DFT results

Within r2SCAN, a platinum silicide/silicon(111) Schottky contact, with interfacial Ti is found to have an interface energy of 0.51 J/m².
Within r2SCAN, an Y<sub>3</sub>Si<sub>5</sub>/silicon(100) Schottky contact, with interfacial Zn is found to have an interface energy of 0.97 J/m².
Within r2SCAN+rVV10, titanium disilicide (010) [Fddd]/thorium oxytelluride (001) is found to have a shortest distance across of 2.78 Å and an interface dipole of -0.18 eV.
Within a dielectric-dependent hybrid + spin-orbit coupling, the potassium niobate/SrZr<sub>0.25</sub>Ti<sub>0.75</sub>O<sub>3</sub> interface, (001) orientation, at the in-plane lattice constant of SrTiO<sub>3</sub> (remark: this method failed a lab check: barrier for electrons) is found to have an electron barrier from the first layer into the second of 0.662 eV.
Within r2SCAN+rVV10 with HSE06 band edges, copper aluminum diselenide (101) on top of yttrium oxyfluoride (0001) is found to have a valence offset (film less substrate) of 3.18 eV and a conduction offset (film less substrate) of -1.17 eV.
Within r2SCAN with HSE06 band edges, a LaRh<sub>2</sub>/diamond(110) Schottky contact (remark: this method failed its lab check) is found to have an electron barrier of 4.21 eV and a hole barrier of 1.09 eV.
crystalline Mo3HfC4 on amorphous HfO2 with 4.5 O/nm² between them was studied in r2SCAN with HSE06 band edges (remark: a learned potential made the glass; doubtful), where its hole barrier equals 3.689 eV.
the Ti<sub>5</sub>Si<sub>4</sub>(100)/titanium dioxide (110) [P4<sub>2</sub>/mnm] interface was studied in r2SCAN+rVV10 with HSE06 band edges (remark: this method failed a lab check: a barrier's change between two metals on one substrate), where its electron barrier equals 0.39 eV and its hole barrier equals 2.98 eV.
Within r2SCAN+rVV10, strontium hafnate (001) covered by gold(001) (remark: this method failed a lab check: a work of adhesion's change between two substrates) is found to have a work of separation of 1.13 J/m², a work of adhesion (at most twice the metal's surface energy) of 1.13 J/m² and a contact angle of 101 degrees.
Within r2SCAN+rVV10 with HSE06 band edges, indium fluoride (10-14) on top of lanthanum oxyorthosilicate (10-1) is found to have a valence offset (film less substrate) of -2.78 eV and a conduction offset (film less substrate) of -2.58 eV.
Within dielectric-dependent PBE0, the a-Zr<sub>0.6</sub>Ba<sub>0.4</sub>O<sub>1.16</sub>N<sub>0.29</sub>–gallium nitride interface (remark: a learned potential made the glass) is found to have a calculated insulator gap of 4.226 eV.
Within r2SCAN+rVV10 with HSE06 band edges, the HfSiS(001)/calcium orthovanadate (100) interface (remark: this method failed a lab check: a barrier's change between two metals on one substrate) is found to have an electron barrier of 0.65 eV and a hole barrier of 4.35 eV.
cubic zinc sulfide (100) on top of copper zinc germanium sulfide (001) was studied in r2SCAN+rVV10 with HSE06 band edges, where its valence offset (film less substrate) equals -0.10 eV and its conduction offset (film less substrate) equals 1.64 eV.
the dicalcium nitride–1L-MoSe<sub>2</sub> interface was studied in r2SCAN+rVV10, where its unrelaxed work of separation equals 1.502 J/m², its spacing equals 2.665 Å, its work function of the contact equals 3.575 eV and its change of vacuum level on adding the sheet equals 0.849 eV.
Within r2SCAN+rVV10, lithium tantalate (10−10) covered by cobalt(0001) is found to have a spacing of 1.53 Å.
copper indium sulfide (101) on top of silver gallium sulfide (101) was studied in r2SCAN+rVV10 with HSE06 band edges (remark: not checked against measurements), where its valence offset (film less substrate) equals 0.55 eV and its conduction offset (film less substrate) equals -0.53 eV.